Calculated properties

| compound | symmetry | system | functional | remark | electron effective mass [m_e] |
|---|---|---|---|---|---|
| Al7P4As3 | R3m | - | GGA-PBEsol | - | 0.32 |
| CHCl3 | P63 | at 3 GPa | r2SCAN+D3(BJ) | - | 1.26 |
| LiZnCdGaSe₄ | I-4 | biaxial ε_∥ = +2.25%, (110) plane | r²SCAN | - | 0.17 |
| Ga₅Al₂Sb₇ | I-4m2 | - | r²SCAN | - | 0.05 |
| BaSr₂S₃ | C2/c | - | HSE06 | doubtful | 0.42 |
| CdZn₃SeTe₃ | Amm2 | - | r²SCAN | - | 0.11 |
| NaCl₃ | R-3m | under uniaxial strain of -1% in the [1-100] direction | MS1 | doubtful: the cells may differ in a second way, such as a distortion that only some of them made, so their differences needn't come from the stated change | 0.76 |
| wolframite-type ScTaO₄ | - | under uniaxial strain of -2.4% in the [010] direction | SCAN | doubtful | 1.97 |
| C₂H₆Hg₂O₆S₂ | C2/c | pressure: 6 GPa | r2SCAN+D3(BJ) | - | 0.74 |
| ordered SnS₁.₅Se₀.₅ | P-1 | - | r2SCAN+D3(BJ) | doubtful | 0.38 |
| PbCd₂SeTe₂ | P3m1 | pressure: 2 GPa | GGA-PBEsol | doubtful | 0.60 |
| Cl | Cmce | - | vdW-DF-cx | doubtful | 7.89 |